crystal	space group	theory	modulus of elasticity in shear [GPa]	modulus of elasticity [GPa]
Al2Sn4O10(O2)	P-1	r2SCAN+rVV10	33	86
Ti4ZnIn3	P4/mmm	r2SCAN	66	163